According to DFT (r2SCAN), an O atom (bonded to 3 In and 1 Zn; 2.64 Å from the defect) at an O vacancy holding one H (charge +1; as H on metal; the missing O was bonded to 3 In and 1 Zn; nearest metals Zn at 1.9 Å, In at 2.1 Å, In at 2.2 Å, In at 2.4 Å and In at 3.6 Å) in amorphous In-Ga-Zn oxide (In:Ga:Zn = 4:1:1) (remark: not checked against measurements; a learned potential made the glass; without the cell's charged background, about 0.2 eV higher per unit of positive charge; with the core hole its sign may differ) has an initial-state O 1s binding-energy shift (relative to its element's mean in the defect-free film) of 0.11 eV and an initial-state O 1s binding-energy shift (relative to the same atom without the defect) of 0.30 eV.

At the DFT (r2SCAN) level, an O atom (bonded to 3 Ga; 3.46 Å from the defect) at an O vacancy (charge +2; the missing O was bonded to 2 Ga; nearest metals Ga at 2.4 Å, Ga at 2.7 Å, Ga at 3.0 Å, Ga at 3.3 Å and Ga at 3.5 Å) in Ga₂O₃ (amorphous) (remark: not checked against measurements; a learned potential made the glass; without the cell's charged background, about 0.2 eV higher per unit of positive charge; with the core hole its sign may differ) shows an initial-state O 1s binding-energy shift (relative to its element's mean in the defect-free film) of -0.41 eV and an initial-state O 1s binding-energy shift (relative to the same atom without the defect) of 0.17 eV.

At the DFT (r2SCAN) level, an O atom (bonded to 2 Ga and 1 Zn; 3.09 Å from the defect) at interstitial H (charge +1; as a hydroxyl; nearest metals Zn at 2.3 Å, Zn at 2.4 Å, Ga at 2.5 Å, Ga at 2.8 Å and In at 3.2 Å) in InGaZnO₄ (amorphous, quench rate = 270 K/ps) (remark: not checked against measurements; a learned potential made the glass; without the cell's charged background, about 0.2 eV higher per unit of positive charge; with the core hole its sign may differ) shows an initial-state O 1s binding-energy shift (relative to its element's mean in the defect-free film) of 0.33 eV and an initial-state O 1s binding-energy shift (relative to the same atom without the defect) of -0.12 eV.

At the DFT (r2SCAN) level, an O atom (bonded to 3 Zn; to 1 In and 3 Zn without the defect; 2.39 Å from the defect) at interstitial H (charge -1; as a hydroxyl; nearest metals In at 2.4 Å, Zn at 2.5 Å, In at 2.6 Å, Zn at 2.6 Å and Ga at 3.5 Å) in In-Ga-Zn oxide (amorphous, 1:1:4 metal atomic ratio) (remark: not checked against measurements; a learned potential made the glass; it may ionize in a larger cell; metals trap two of the electrons, and in HSE06 such forms are almost never as stable as charge +1; without the cell's charged background, about 0.2 eV higher per unit of positive charge; with the core hole its sign may differ) shows an initial-state O 1s binding-energy shift (relative to its element's mean in the defect-free film) of -0.49 eV and an initial-state O 1s binding-energy shift (relative to the same atom without the defect) of -0.46 eV.

At the DFT (r2SCAN) level, an O atom (bonded to 2 Ga and 1 Zn; 3.04 Å from the defect) at an O vacancy holding one H (charge -1; as H on metal; the missing O was bonded to 2 Ga and 2 Zn; nearest metals Ga at 1.5 Å, Ga at 1.6 Å, Zn at 1.9 Å, Zn at 2.4 Å and Zn at 2.9 Å) in amorphous Ga-Zn oxide (Ga:Zn = 1:1) (remark: not checked against measurements; a learned potential made the glass; metals trap two of the electrons, and in HSE06 such forms are almost never as stable as charge +1; without the cell's charged background, about 0.2 eV higher per unit of positive charge; with the core hole its sign may differ) shows an initial-state O 1s binding-energy shift (relative to its element's mean in the defect-free film) of 0.09 eV and an initial-state O 1s binding-energy shift (relative to the same atom without the defect) of -0.01 eV.

At the DFT (r2SCAN) level, an O atom (bonded to 2 Ga and 2 Zn; to 2 Ga and 1 Zn without the defect; 3.73 Å from the defect) at interstitial H (charge +1; as a hydroxyl; nearest metals Zn at 2.5 Å, Zn at 2.5 Å, Zn at 2.5 Å, Zn at 2.9 Å and Ga at 2.9 Å) in amorphous Ga-Zn-O with Ga:Zn = 1:2 (remark: not checked against measurements; a learned potential made the glass; without the cell's charged background, about 0.2 eV higher per unit of positive charge; with the core hole its sign may differ) shows an initial-state O 1s binding-energy shift (relative to its element's mean in the defect-free film) of 0.95 eV and an initial-state O 1s binding-energy shift (relative to the same atom without the defect) of 0.67 eV.

According to DFT (r2SCAN), an O atom (bonded to 1 In and 2 Zn; to 1 In and 3 Zn without the defect; 3.45 Å from the defect) at an O vacancy holding one H (charge -1; as H on metal; the missing O was bonded to 2 Ga and 1 Zn; nearest metals Zn at 1.2 Å, Ga at 1.8 Å, Ga at 2.2 Å, Zn at 3.1 Å and Zn at 3.6 Å) in In-Ga-Zn oxide (amorphous, 1:3:2 metal atomic ratio) (remark: not checked against measurements; a learned potential made the glass; metals trap two of the electrons, and in HSE06 such forms are almost never as stable as charge +1; includes a lasting rearrangement of the glass; without the cell's charged background, about 0.2 eV higher per unit of positive charge; with the core hole its sign may differ) has an initial-state O 1s binding-energy shift (relative to its element's mean in the defect-free film) of -0.47 eV and an initial-state O 1s binding-energy shift (relative to the same atom without the defect) of -0.39 eV.

At the DFT (r2SCAN) level, an O atom (bonded to 1 In, 1 Ga and 1 Zn; 2.99 Å from the defect) at an O vacancy holding two H (charge 0; as two H on metals; the missing O was bonded to 1 Ga and 3 Zn; nearest metals Zn at 1.7 Å, Zn at 1.9 Å, Zn at 1.9 Å, Ga at 2.4 Å and In at 3.5 Å) in In-Ga-Zn oxide (amorphous, 1:2:1 metal atomic ratio) (remark: not checked against measurements; a learned potential made the glass; includes a lasting rearrangement of the glass; with the core hole its sign may differ) shows an initial-state O 1s binding-energy shift (relative to its element's mean in the defect-free film) of 0.23 eV and an initial-state O 1s binding-energy shift (relative to the same atom without the defect) of 0.10 eV.

According to DFT (r2SCAN), an O atom (bonded to 2 In and 1 Ga; 3.38 Å from the defect) at interstitial H (charge -1; as a hydroxyl; nearest metals In at 2.4 Å, Ga at 2.5 Å, In at 2.5 Å, In at 2.7 Å and Ga at 3.0 Å) in amorphous In-Ga-O with In:Ga = 1:1 (remark: not checked against measurements; a learned potential made the glass; metals trap two of the electrons, and in HSE06 such forms are almost never as stable as charge +1; includes a lasting rearrangement of the glass; without the cell's charged background, about 0.2 eV higher per unit of positive charge; with the core hole its sign may differ) has an initial-state O 1s binding-energy shift (relative to its element's mean in the defect-free film) of -0.14 eV and an initial-state O 1s binding-energy shift (relative to the same atom without the defect) of -0.40 eV.

At the DFT (r2SCAN) level, an O atom (bonded to 2 In and 1 Ga; 3.93 Å from the defect) at interstitial H (charge -1; as a hydroxyl; nearest metals In at 2.7 Å, In at 2.8 Å, In at 2.9 Å, Ga at 2.9 Å and Ga at 2.9 Å) in In-Ga-Zn oxide (amorphous, 2:1:1 metal atomic ratio) (remark: not checked against measurements; a learned potential made the glass; metals trap two of the electrons, and in HSE06 such forms are almost never as stable as charge +1; includes a lasting rearrangement of the glass; without the cell's charged background, about 0.2 eV higher per unit of positive charge; with the core hole its sign may differ) shows an initial-state O 1s binding-energy shift (relative to its element's mean in the defect-free film) of -0.72 eV and an initial-state O 1s binding-energy shift (relative to the same atom without the defect) of 0.06 eV.

According to DFT (r2SCAN), an O atom (bonded to 3 In and 1 Zn; 3.07 Å from the defect) at an O vacancy holding two H (charge +2; as one H on metal and a hydroxyl; the missing O was bonded to 4 In; nearest metals In at 2.0 Å, In at 2.1 Å, In at 2.4 Å, In at 2.6 Å and In at 3.5 Å) in amorphous In-Zn-O with In:Zn = 1:1 (remark: not checked against measurements; a learned potential made the glass; without the cell's charged background, about 0.2 eV higher per unit of positive charge; with the core hole its sign may differ) has an initial-state O 1s binding-energy shift (relative to its element's mean in the defect-free film) of 0.23 eV and an initial-state O 1s binding-energy shift (relative to the same atom without the defect) of 0.12 eV.

At the DFT (r2SCAN) level, an O atom (bonded to 2 In and 1 Zn; to 3 In and 1 Zn without the defect; 2.79 Å from the defect) at an O vacancy (charge 0; the missing O was bonded to 3 In and 1 Ga; nearest metals Ga at 1.8 Å, In at 2.0 Å, In at 2.4 Å, In at 2.5 Å and Ga at 3.5 Å) in In-Ga-Zn oxide (amorphous, 2:1:2 metal atomic ratio) (remark: not checked against measurements; a learned potential made the glass; with the core hole its sign may differ) shows an initial-state O 1s binding-energy shift (relative to its element's mean in the defect-free film) of -0.12 eV and an initial-state O 1s binding-energy shift (relative to the same atom without the defect) of -0.04 eV.

According to DFT (r2SCAN), an O atom (bonded to 3 In; to 4 In without the defect; 1.78 Å from the defect) at an O vacancy (charge +2; the missing O was bonded to 3 In; nearest metals In at 1.9 Å, In at 2.2 Å, In at 2.6 Å, In at 3.5 Å and In at 3.7 Å) in amorphous In-Ga-Zn oxide (In:Ga:Zn = 10:1:1) (remark: not checked against measurements; a learned potential made the glass; the structure isn't a minimum in HSE06; includes a lasting rearrangement of the glass; without the cell's charged background, about 0.2 eV higher per unit of positive charge; with the core hole its sign may differ) has an initial-state O 1s binding-energy shift (relative to its element's mean in the defect-free film) of 0.19 eV and an initial-state O 1s binding-energy shift (relative to the same atom without the defect) of 0.53 eV.

At the DFT (r2SCAN) level, an O atom (bonded to 1 In and 2 Ga; 3.41 Å from the defect) at an O vacancy holding two H (charge +2; as one H on metal and a hydroxyl; the missing O was bonded to 3 Ga; nearest metals Ga at 2.0 Å, Ga at 2.2 Å, Ga at 2.6 Å, Ga at 3.2 Å and Ga at 3.4 Å) in amorphous In-Ga-O with In:Ga = 1:5 (remark: not checked against measurements; a learned potential made the glass; without the cell's charged background, about 0.2 eV higher per unit of positive charge; with the core hole its sign may differ) shows an initial-state O 1s binding-energy shift (relative to its element's mean in the defect-free film) of -0.03 eV and an initial-state O 1s binding-energy shift (relative to the same atom without the defect) of -0.01 eV.

According to DFT (r2SCAN), an O atom (bonded to 1 In, 1 Ga and 1 Zn; 2.85 Å from the defect) at an O vacancy holding one H (charge -1; as H on metal; the missing O was bonded to 2 Ga and 1 Zn; nearest metals Ga at 1.6 Å, Zn at 2.0 Å, In at 3.0 Å, Zn at 3.2 Å and Zn at 3.4 Å) in In-Ga-Zn oxide (amorphous, 1:1:2 metal atomic ratio) (remark: not checked against measurements; a learned potential made the glass; it may ionize in a larger cell; metals trap two of the electrons, and in HSE06 such forms are almost never as stable as charge +1; includes a lasting rearrangement of the glass; without the cell's charged background, about 0.2 eV higher per unit of positive charge; with the core hole its sign may differ) has an initial-state O 1s binding-energy shift (relative to its element's mean in the defect-free film) of -0.33 eV and an initial-state O 1s binding-energy shift (relative to the same atom without the defect) of 0.01 eV.

At the DFT (r2SCAN) level, an O atom (bonded to 2 In, 1 Ga and 1 Zn; to 2 In and 1 Ga without the defect; 3.72 Å from the defect) at interstitial H (charge +1; as a hydroxyl; nearest metals Zn at 2.3 Å, Zn at 2.3 Å, Zn at 2.5 Å, In at 2.6 Å and In at 2.7 Å) in In-Ga-Zn oxide (amorphous, 3:1:2 metal atomic ratio) (remark: not checked against measurements; a learned potential made the glass; without the cell's charged background, about 0.2 eV higher per unit of positive charge; with the core hole its sign may differ) shows an initial-state O 1s binding-energy shift (relative to its element's mean in the defect-free film) of 0.22 eV and an initial-state O 1s binding-energy shift (relative to the same atom without the defect) of 0.63 eV.